Simulation summary

DFT (PBEsol) run on trigonal Y3PdZn3Ge2 (P31m), point defect V_{Y}⁰, 54-atom supercell, elemental reference states finished: formation energy E_f = 3.75 eV
AM05 run on trigonal V3Mo5N8 (P-3m1), point defect Vac_{Mo}⁰ (site 3 of 3), 32-atom supercell, elemental reference states (remark: doubtful: it includes the strain energy of another functional's geometry) finished: formation energy E_f = 2.03 eV
PET-OMat-S (machine-learned potential) run on hexagonal PdPtGe (P63mc), point defect V_{Ge}⁰, 36-atom supercell, elemental reference states finished: formation energy E_f = 2.33 eV
DFT (PBEsol) run on rhombohedral La6Rh2CoAu (R3), point defect V_{La}⁰ (site 1 of 2), 30-atom supercell, elemental reference states finished: formation energy E_f = 1.55 eV
PET-OMat-S (machine-learned potential) run on Pb6S3Se2Te (P-3m1), neutral Se-on-S antisite (site 2 of 2), 36-atom cell, from the pure elements finished: formation energy E_f = -0.02 eV
PET-OMAD-S+D3(BJ) (machine-learned potential) run on orthorhombic Al5P2AsSb2 (Imm2), point defect As_{Sb}⁰, 70-atom supercell, elemental reference states finished: formation energy E_f = -0.71 eV
DFT (r2SCAN) run on monoclinic Tl2Sn2S3 (C2/c), point defect V_{S}⁰ (2-fold site), 28-atom supercell, elemental reference states finished: formation energy E_f = 2.23 eV
SevenNet-0 (machine-learned potential) run on monoclinic RuFeTe4 (P2/m), point defect V_{Te}⁰ (4-fold site), 24-atom supercell, elemental reference states finished: formation energy E_f = 2.32 eV